Simulation summary

We ran HSE06 on a sheet of As2Sb2STe5 and found that its calculated band gap is 0.75 eV.
When low-temperature monoclinic BaBiO3 in P21/c (+2% biaxial strain in the (001) plane) is calculated with HSE06, the calculated band gap is 0.65 eV.
When rhombohedral Al7NP6 in R3m is calculated with PBEsol, the calculated band gap is 0.74 eV.
We ran TM on rhombohedral ZnSc4As4S in R3m (-1.5% uniaxial strain along [11-20]) and found that its calculated band gap is 1.14 eV.